DFT results

At the LAK + Boltzmann transport with a constant mean free path level, hexagonal LuPtIn (P-62m) (at the r2SCAN equilibrium geometry) (remark: not checked against measurements) shows an orbital contribution to the transverse MR ratio (3-axis avg., B·λ = 100 T·nm) of 3.1 %, an orbital contribution to the transverse MR ratio (3-axis avg., B·λ = 1000 T·nm) of 52 %, an orbital Δρ∥/ρ0 averaged over three axes at Bℓ = 100 T·nm of 1.1 % and an orbital Δρ∥/ρ0 averaged over three axes at Bℓ = 1000 T·nm of 18 %.

At the PBEsol + Boltzmann transport with a constant mean free path level, hexagonal Li2Pd (P6/mmm) (at the r2SCAN equilibrium geometry) (remark: not checked against measurements; the lattice has imaginary phonons at 295 K in one or more functionals) shows an orbital contribution to the transverse MR ratio (3-axis avg., B·λ = 100 T·nm) of 0.35 %, an orbital contribution to the transverse MR ratio (3-axis avg., B·λ = 1000 T·nm) of 17 %, an orbital Δρ∥/ρ0 averaged over three axes at Bℓ = 100 T·nm of 0.15 % and an orbital Δρ∥/ρ0 averaged over three axes at Bℓ = 1000 T·nm of 6.9 %.

According to r²SCAN + Boltzmann transport with a constant mean free path, tetragonal LaPt2Ge2 (P4/nmm) (at the r2SCAN equilibrium geometry) (remark: not checked against measurements) has an orbital contribution to the transverse MR ratio (3-axis avg., B·λ = 100 T·nm) of 2.1 %, an orbital contribution to the transverse MR ratio (3-axis avg., B·λ = 1000 T·nm) of 55 %, an orbital Δρ∥/ρ0 averaged over three axes at Bℓ = 100 T·nm of 0.61 % and an orbital Δρ∥/ρ0 averaged over three axes at Bℓ = 1000 T·nm of 12 %.

At the r²SCAN + SOC + Boltzmann transport with a constant mean free path level, orthorhombic Ru2P (Pnma) (relaxed using the r2SCAN functional, b the shortest axis and c the longest) (remark: not checked against measurements) shows an orbital contribution to the transverse MR ratio (3-axis avg., B·λ = 100 T·nm) of 2.8 %, an orbital contribution to the transverse MR ratio (3-axis avg., B·λ = 1000 T·nm) of 68 %, an orbital Δρ∥/ρ0 averaged over three axes at Bℓ = 100 T·nm of 0.99 % and an orbital Δρ∥/ρ0 averaged over three axes at Bℓ = 1000 T·nm of 15 %.

At the LAK + Boltzmann transport with a constant mean free path level, tetragonal TlCu4S3 (P4/mmm) (at the r2SCAN equilibrium geometry) (remark: not checked against measurements) shows an orbital contribution to the transverse MR ratio (3-axis avg., B·λ = 100 T·nm) of 1.6 %, an orbital contribution to the transverse MR ratio (3-axis avg., B·λ = 1000 T·nm) of 52 %, an orbital Δρ∥/ρ0 averaged over three axes at Bℓ = 100 T·nm of 0.74 % and an orbital Δρ∥/ρ0 averaged over three axes at Bℓ = 1000 T·nm of 15 %.

According to LAK + Boltzmann transport with a constant mean free path, β′-AgZn (Pm-3m) (r2SCAN structure) (remark: not checked against measurements) has an orbital contribution to the transverse MR ratio (3-axis avg., B·λ = 100 T·nm) of 0.55 %, an orbital contribution to the transverse MR ratio (3-axis avg., B·λ = 1000 T·nm) of 15 %, an orbital Δρ∥/ρ0 averaged over three axes at Bℓ = 100 T·nm of 0.15 % and an orbital Δρ∥/ρ0 averaged over three axes at Bℓ = 1000 T·nm of 6.2 %.

At the HSE06 + Boltzmann transport with a constant mean free path level, Mg5Tl2 (Ibam) (r2SCAN structure, axes c < a < b) (remark: not checked against measurements) shows an orbital contribution to the transverse MR ratio (3-axis avg., B·λ = 100 T·nm) of 4.8 %, an orbital contribution to the transverse MR ratio (3-axis avg., B·λ = 1000 T·nm) of 78 %, an orbital Δρ∥/ρ0 averaged over three axes at Bℓ = 100 T·nm of 2.5 % and an orbital Δρ∥/ρ0 averaged over three axes at Bℓ = 1000 T·nm of 29 %.

At the HSE06 + Boltzmann transport with a constant mean free path level, La3HfBi5 (P63/mcm) (r2SCAN structure) (remark: not checked against measurements; without dispersion, so weakly bound layers or chains may lie too far apart) shows an orbital contribution to the transverse MR ratio (3-axis avg., B·λ = 100 T·nm) of 2.4 %, an orbital contribution to the transverse MR ratio (3-axis avg., B·λ = 1000 T·nm) of 39 %, an orbital Δρ∥/ρ0 averaged over three axes at Bℓ = 100 T·nm of 1.6 % and an orbital Δρ∥/ρ0 averaged over three axes at Bℓ = 1000 T·nm of 17 %.